Calculated properties

At the LDA level, Co$_2$Au$_5$Si [Pbam] shows an average DOS within approximately ±0.4 eV of the Fermi level of 0.760 states/eV per atom, a spin polarization near the Fermi level of -45.02 % and a maximum spin magnetic moment on a single atom of 0.849 μB.

At the PBEsol level, CoFe$_3$N$_4$ [Fmm2] shows an average DOS within approximately ±0.4 eV of the Fermi level of 0.617 states/eV per atom and a ΔE relative to the Pc configuration of 2.373 meV per atom.

According to PBEsol, V$_3$SnO$_8$ [P2] (+2.25% (100) biaxial strain) has an average DOS within approximately ±0.4 eV of the Fermi level of 0.451 states/eV per atom, a spin polarization near the Fermi level of 88.67 %, a maximum spin magnetic moment on a single atom of 1.157 μB, a strain energy per atom of 9.138 meV per atom and an avg. in-plane stress (+ = tension) of 6.570 GPa.

According to PBEsol, ZrTiMn$_2$Co$_2$ [Imm2] has an average DOS within approximately ±0.4 eV of the Fermi level of 1.222 states/eV per atom, a spin polarization near the Fermi level of -4.10 %, a maximum spin magnetic moment on a single atom of 0.719 μB and a ΔE relative to the P-4m2 configuration of -12.28 meV per atom.

At the r²SCAN level, SrCaCuO2F2 [Cmcm] shows an average DOS within approximately ±0.4 eV of the Fermi level of 0.103 states/eV per atom, a polycrystalline shear modulus in the Voigt-Reuss-Hill approximation of 54.24 GPa, an E$_{Hill}$ of 139.3 GPa, a Poisson's ratio from the Hill-averaged bulk and shear moduli of 0.284, an isotropic aggregate V$_P$ of 6.230 km s⁻¹ and a transverse acoustic velocity v$_T$ in polycrystalline form of 3.419 km s⁻¹.

At the PBEsol level, Ta$_2$TiWCo$_8$ [P-4m2] (6 GPa) shows an average DOS within approximately ±0.4 eV of the Fermi level of 1.430 states/eV per atom, a spin polarization near the Fermi level of -6.39 % and a maximum spin magnetic moment on a single atom of 0.218 μB.

According to r²SCAN, OsP [Pnma] has an average DOS within approximately ±0.4 eV of the Fermi level of 0.594 states/eV per atom.

According to r2SCAN+D3(BJ), VSn4Te10 [P-3m1] (-3% uniaxial strain along [11-20]) (remark: doubtful: it relaxed to a cell whose proportions differ from the given one's by over 8%) has an average DOS within approximately ±0.4 eV of the Fermi level of 0.461 states/eV per atom, a spin polarization near the Fermi level of 20.00 %, a maximum spin magnetic moment on a single atom of 1.978 μB, a strain energy per atom of 0.981 meV per atom and a stress along the uniaxial loading direction (positive for tension) of -1.259 GPa.

According to PBEsol, Mo$_{11}$Cr [Cmmm] (cell parameters taken from V$_{11}$Cr) has an average DOS within approximately ±0.4 eV of the Fermi level of 0.612 states/eV per atom.

At the vdW-DF2 level, Al$_2$Ni [Pnma] shows an average DOS within approximately ±0.4 eV of the Fermi level of 0.259 states/eV per atom.

According to r2SCAN+D3(BJ)-ATM+SOC, V$_{10}$Ru [C2/m] (+2% (001) biaxial strain) has an average DOS within approximately ±0.4 eV of the Fermi level of 1.231 states/eV per atom.

At the PBEsol level, Ti$_3$MoRh$_2$ [P-3m1] shows an average DOS within approximately ±0.4 eV of the Fermi level of 0.557 states/eV per atom.

At the PBEsol level, Mg5Co6Al [Immm] shows an average DOS within approximately ±0.4 eV of the Fermi level of 1.186 states/eV per atom, a spin polarization near the Fermi level of -51.44 %, a polycrystalline shear modulus in the Voigt-Reuss-Hill approximation of 52.13 GPa, an E$_{Hill}$ of 132.9 GPa, a maximum spin magnetic moment on a single atom of 1.018 μB and a Poisson's ratio from the Hill-averaged bulk and shear moduli of 0.275.

At the HISS+SOC level, Hf$_2$NbSnS$_8$ [P2/m] shows an average DOS within approximately ±0.4 eV of the Fermi level of 0.175 states/eV per atom.

At the WC level, In$_5$AlP$_2$As$_4$ [P4mm] shows an average DOS within approximately ±0.4 eV of the Fermi level of 0.453 states/eV per atom.

At the r2SCAN+SOC level, Zr$_4$MoGa$_3$ [I4/mcm] (4 GPa) shows an average DOS within approximately ±0.4 eV of the Fermi level of 0.845 states/eV per atom.

At the r²SCAN level, Sn3Hg3Se2Te4 [Cm] shows an average DOS within approximately ±0.4 eV of the Fermi level of 0.357 states/eV per atom.

According to MS-B86bl, Ag$_8$CuIn$_3$ [P3m1] has an average DOS within approximately ±0.4 eV of the Fermi level of 0.295 states/eV per atom.

At the WC level, Ba$_3$SrFe$_2$S$_9$ [P3m1] (remark: not the ground state) shows an average DOS within approximately ±0.4 eV of the Fermi level of 0.826 states/eV per atom and a maximum spin magnetic moment on a single atom of 2.162 μB.

According to BLYP, Ga$_3$N$_2$Sb [R3] has an average DOS within approximately ±0.4 eV of the Fermi level of 0.086 states/eV per atom.

At the WC level, TaIr3 [Pmmn] shows an average DOS within approximately ±0.4 eV of the Fermi level of 0.608 states/eV per atom.

At the r²SCAN level, MgMnCoPt [P-42m] (+1% biaxial strain in the (100) plane) shows an average DOS within approximately ±0.4 eV of the Fermi level of 0.623 states/eV per atom, a spin polarization near the Fermi level of -38.75 %, a maximum spin magnetic moment on a single atom of 3.752 μB, a strain energy per atom of 1.170 meV per atom and an avg. in-plane stress (+ = tension) of 1.335 GPa.

At the HSE06 level, Hf$_9$Ni$_{11}$ [I4/m] (2 GPa) shows an average DOS within approximately ±0.4 eV of the Fermi level of 0.425 states/eV per atom.

At the rVV10 level, TiW$_3$S$_7$Te [P3m1] shows an average DOS within approximately ±0.4 eV of the Fermi level of 0.192 states/eV per atom, a polycrystalline shear modulus in the Voigt-Reuss-Hill approximation of 31.35 GPa, an E$_{Hill}$ of 79.00 GPa, an elastic constant C$_{11}$ of 190.6 GPa, an elastic constant C$_{12}$ of 49.73 GPa and an elastic constant C$_{13}$ of 12.98 GPa.

At the r²SCAN level, Y4BiTe3 [Fmmm] shows an average DOS within approximately ±0.4 eV of the Fermi level of 0.508 states/eV per atom.

According to HSE06, Co$_6$Al$_5$Ga$_3$ [Pm] (Pm-type order, 50% pairs of dissimilar atoms) has an average DOS within approximately ±0.4 eV of the Fermi level of 0.453 states/eV per atom.

At the r²SCAN level, Nb5Ir7 [Pmm2] (+2.4% uniaxial strain along [010]) shows an average DOS within approximately ±0.4 eV of the Fermi level of 0.781 states/eV per atom, a strain energy per atom of 9.307 meV per atom and a stress along the uniaxial loading direction (positive for tension) of 8.094 GPa.

According to HSE06, TaIrGe [P-42m] has an average DOS within approximately ±0.4 eV of the Fermi level of 0.078 states/eV per atom.

According to PBEsol, orthorhombic LaTiO3 [Pnma] (+2.25% shear strain between [010] and [001]) has an average DOS within approximately ±0.4 eV of the Fermi level of 0.456 states/eV per atom, a strain energy per atom of 1.355 meV per atom and a tangential stress of 1.617 GPa.

According to PBEsol, PbGe14Si [P3m1] has an average DOS within approximately ±0.4 eV of the Fermi level of 0.120 states/eV per atom.

At the r²SCAN level, NbW$_2$Mo$_8$ [C2/m] (-1.6% (010) biaxial strain) shows an average DOS within approximately ±0.4 eV of the Fermi level of 0.503 states/eV per atom, a strain energy per atom of 14.46 meV per atom and an avg. in-plane stress (+ = tension) of -9.290 GPa.

At the HSE06 level, Nb$_2$HfTaC$_2$N$_2$ [C2/m] shows an average DOS within approximately ±0.4 eV of the Fermi level of 0.276 states/eV per atom.